Computed values

r2SCAN gives an In atom (bonded to 4 O; to 5 O without the defect; 2.83 Å from the defect) at an O vacancy holding one H (charge +1; as H on metal; the missing O was bonded to 3 In and 1 Zn; nearest metals In at 1.8 Å, In at 2.5 Å, In at 2.8 Å, In at 2.9 Å and Zn at 3.0 Å) in low-density amorphous InGaZnO4 (5.53 g/cm³) (remark: such values missed their lab check, which had only other elements; a learned potential made the glass; the sign means little, as η is near 1) a ¹¹⁵In nuclear quadrupole coupling constant (C_Q) of -190 MHz and a quadrupolar asymmetry parameter ηQ of 0.98.
binary-encounter-Bethe (BEB) theory on Hartree-Fock orbitals with an ωB97M-V threshold gives gaseous AlH(NH2)2 (name: diamidohydridoaluminium) (remark: not checked against measurements) a kiz (Maxwellian, Te = 2 eV) of 2.5e-16 m³/s, a kiz (Maxwellian, Te = 3 eV) of 1.9e-15 m³/s, a kiz (Maxwellian, Te = 5 eV) of 1.2e-14 m³/s and a kiz (Maxwellian, Te = 10 eV) of 6.1e-14 m³/s.
r2SCAN predicts that the Hf-P pair (Hf_Si–P_Si) in alpha-quartz SiO2 (space group P3_221, no. 154) (charge +1, atom: O with 1 P at 1.51 Å and 1 Hf at 2.00 Å, 1.5 Å from the defect) has a ground-state q_Bader(O) of -1.45 e and a change in O Bader charge relative to the perfect crystal of 0.17 e.
rev-vdW-DF2 predicts that Au3 adsorbed on clean wurtzite ZnO(10-10) (unreacted with the surface) (remark: the same calculation in r2SCAN+rVV10 missed its lab check; the flat form isn't level) has an energy of the heaped or upright form less the flat-lying form of 0.15 eV.
rev-vdW-DF2 predicts that the reaction SiCl3CH2CHCH2* → SiCl2CH2CHCH2* + Cl* on Co/Si-terminated CoSi(100) (remark: not checked against measurements; an adsorbed state has a lower form, perhaps behind a barrier) has a ΔE_rxn (species adsorbed separately) of -1.09 eV.
ωB97M-V//ωB97X-D3(BJ) predicts that O atom elimination from ReOBr upon gas-phase electron capture to leave the ReBr⁻ anion (remark: not checked against measurements; includes a large, rough spin-orbit shift) has a 0 K thermochemical limit for the reaction of 4.67 eV.
LDA predicts that wurtzite GaN alloyed with Lu at 16.7% of the cation sites ((0001) film at +1% biaxial strain, one quasi-random Ga40Lu8N48 cell) (remark: not checked against measurements) has a lattice constant a of 3.270 Å and a c of 5.149 Å.
rev-vdW-DF2 predicts that a parallel bilayer of H-MoTe2 midway between AbA BcB and AbA CaC stacking (under a vertical pressure of 8 GPa, sites lettered from the bottom, anions in capitals) (remark: not checked against measurements; sensitive to the choice of valence shells) has a relative enthalpy ΔH with respect to AbA BcB stacking of 94.49 meV per unit cell and an interlayer distance between facing atomic planes of 2.977 Å.
PBEsol on rescaled r2SCAN geometries predicts that a substrate-free layer, 0.64 nm thick, parallel to the (110) plane of IrAl (space group Pm-3m, no. 221) (3 atomic layers) has an electronic density of states at the Fermi energy, N(EF) of 0.544 states/(eV atom).
scalar-relativistic r2SCAN predicts that an isolated pair of neutral Sc and Pb atoms (lowest electronic state found, spin-unrestricted) has a number of spin-up minus spin-down electrons with the atoms 1.3 Å apart of 1, a number of spin-up minus spin-down electrons with the atoms 1.4 Å apart of 1, a number of spin-up minus spin-down electrons with the atoms 1.5 Å apart of 1, a number of spin-up minus spin-down electrons with the atoms 1.6 Å apart of 1, a number of spin-up minus spin-down electrons with the atoms 1.8 Å apart of 1 and a number of spin-up minus spin-down electrons with the atoms 2 Å apart of 1.
ωB97M-V//ωB97X-D3(BJ) gives the dipolar dissociation (DD) channel e⁻ + AlCl3(AsH3) → Cl⁻ + [AlCl2(AsH3)]⁺ + e⁻ (gas phase) (remark: not checked against measurements) a 0 K thermochemical limit for the reaction of 7.89 eV.
PBEsol + non-self-consistent spin-orbit coupling on rescaled r2SCAN geometries predicts that a substrate-free layer, 1.74 nm thick, parallel to the (110) plane of Ag (space group Fm-3m, no. 225) (12 atomic layers, 300 K, current along [1-10]) (remark: not checked against measurements) has a ballistic conductance normalised to width of 21.3 G₀/nm, a ballistic conductance per unit cross-sectional area of 0.959 ×10¹⁵ S/m², a ratio of ballistic conductance per cross-sectional area to that of the bulk of 1.04 and an electrical conductivity normalized to the bulk value for the same constant relaxation time of 0.985.